Computed values

Calculations on the etch step (*Si)2(*SiH)Si(OH) + HF(g) + HF(g) → (*Si)2SiF(OH) + *SiH2 + HF(g) (HF breaking the Si-Si dimer bond, with a second HF as the proton's relay) on Si(100)-(2×1), with one OH and one H on each dimer, and every OH on the same side of the row (1.18 nm² cell) with transition-state theory on rev-vdW-DF2//r²SCAN+rVV10 (remark: r2SCAN+rVV10 missed its lab check on barriers; a higher saddle may lie on the way; the surface is metastable, as it has a lower form) yield a log10 of the rate constant (s⁻¹) from the adsorbed state at 25 °C of -14.8, a log10 of the rate constant (s⁻¹) from the adsorbed state at 250 °C of -2.6 and a log10 of the rate constant (s⁻¹) from the adsorbed state at 600 °C of 4.0.